Computed values

Task: estimate the r2SCAN with a full core hole result for an O atom (neighbours Zn at 1.90 Å (which has 3 O), Zn at 1.94 Å (4 O), Zn at 1.98 Å (4 O), Zn at 2.03 Å (4 O); 3.02 Å from the defect) at an O vacancy (charge 0; the missing O was bonded to 1 In and 3 Zn; nearest metals In at 2.1 Å, Zn at 2.2 Å, Zn at 2.5 Å, Zn at 2.7 Å and Zn at 3.1 Å) in amorphous indium zinc oxide with an atomic In:Zn ratio of 1:5 (remark: such values missed their lab check; a learned potential made the glass; it may ionize in a larger cell).
Answer: defect-induced shift of the same atom's O K-edge onset -0.06 eV and change in oxygen K-edge X-ray absorption centroid energy from that of the same atom without the defect 0.14 eV

Task: estimate the DD-PBE0 on HSE06 geometries result for a defect pair of a B-on-Al substitution and a S-on-N substitution in wurtzite AlN (charge state 0, total spin 1/2, point group approx. Cs) (remark: this charge is never the stable one).
Answer: net unpaired spin on all aluminum atoms combined 0.28 electrons, net unpaired spin on all boron atoms combined 0.47 electrons, net unpaired spin on all nitrogen atoms combined 0.24 electrons and net unpaired spin on all sulfur atoms combined 0.01 electrons